Simulation summary

Formula & Space group & Case & measured & Method & Result \\
\hline
LuAg$_4$Sc$_3$S$_8$ & P3m1 & - & - & hybrid DFT (HSE06) & bandgap calculated with spin–orbit coupling (SOC) 2.59 eV \\
rhombohedral Fe$_2$(SO$_4$)$_3$ & - & - & formation enthalpy = -2583 kJ/mol (298.15 K) & DFT (r2SCAN) & E$_{form}$ -1.50 eV per atom \\
Sc$_4$TaC$_4$ & R-3m & - & - & DFT (r2SCAN) & bulk modulus B$_0$ 105 GPa \\
ordered MgSnAs$_{1.5}$P$_{0.5}$ & C2 & - & - & HSE06 with spin-orbit coupling & computed bandgap 1.42 eV \\
Lu2HfSnS6 & R3 & - & - & hybrid DFT (HSE06) & computed E$_g$^dir 2.30 eV \\
LiAlTi2O6 & R3 & - & - & DFT (r2SCAN) & net magnetic moment μ 0.00 μB/atom \\
MnSn$_3$ & P-1 & - & - & DFT (r2SCAN) & volume per atom 24.2 Å³ per atom \\
geikielite (MgTiO3) & R-3 & F on O's site & - & the study of a defect in HSE06 (with r2SCAN's lattice and size correction) & HSE06 depth of the F donor level below the CBM 1.14 eV; depth of the deepest CTL from the closest band edge (HSE06 hybrid functional) 1.14 eV \\
BaCu$_3$ & R-3m & - & - & DFT (r2SCAN) & bulk modulus B$_0$ 57 GPa \\
K$_5$LiCa$_3$Ge$_6$As$_{12}$ & P-62m & - & - & hybrid DFT (HSE06) & computed E$_g$^dir 0.29 eV \\
Li$_5$ScS$_4$ & Pmmn & - & - & hybrid DFT (HSE06) & computed bandgap 4.36 eV \\
Pm5Si3 & I4/mcm & - & - & DFT (r2SCAN) & E$_{form}$ -0.69 eV per atom \\
CsHfReN$_4$ & R-3m & - & - & r2SCAN+rVV10 & shear modulus 20 GPa; modulus of elasticity 52 GPa \\
Zr$_3$N$_4$ & R-3m & (0001) face & - & DFT (r2SCAN) & E$_{surf}$ 0.88 J m-2 \\
NaMgAlP2 & P21/c & - & - & hybrid DFT (HSE06) & computed bandgap 2.62 eV \\
K7LaIrTa7O24 & R3m & - & - & r2SCANh & bandgap calculated with spin–orbit coupling (SOC) 1.32 eV; ρ 7.41 g/cm³; energy relative to the most stable decomposition products 2 meV atom⁻¹ \\
LiScU$_2$O$_4$Cl$_8$ & P-1 & - & - & r2SCAN+rVV10 & shear modulus 17 GPa; modulus of elasticity 42 GPa \\
KInO2 & R-3m & - & - & r2SCANh & volume per atom 14.3 Å³ per atom \\
Mn$_4$Ir$_7$Si$_6$ & Im-3m & - & - & DFT (r2SCAN) & volume per atom 14.4 Å³ per atom \\
Ta4NbRe5 & I4/mmm & species: O2 & - & DFT (r2SCAN) & energy released on O$_2$ uptake 7.90 eV per molecule; first-step O$_2$ uptake by mass 8.7 % \\
CoRuAs$_2$ & Pmn2$_1$ & - & - & DFT (r2SCAN) & ρ 8.95 g/cm³; energy relative to the most stable decomposition products 87 meV atom⁻¹; cohesive energy of the solid 4.44 eV per atom; N(E$_F$) 0.28 per eV per atom \\
Na$_2$FeO$_4$ & Cmcm & - & Na2FeO4 (phase not stated): formation enthalpy = -251 kcal/mol & r2SCAN+U+rVV10 & E$_{form}$ -1.29 eV per atom \\
AlTiTe3Cl & P2/m & - & - & r2SCAN+D4 & E$_{form}$ -0.95 eV per atom \\
talc (Mg$_3$Si$_4$O$_{10}$(OH)$_2$) & P-1 & - & density = 2.75 g/cm³ (talc, specific gravity of mineral) & DFT (r2SCAN) & ρ 2.76 g/cm³; energy relative to the most stable decomposition products -18 meV atom⁻¹; cohesive energy of the solid 5.76 eV per atom \\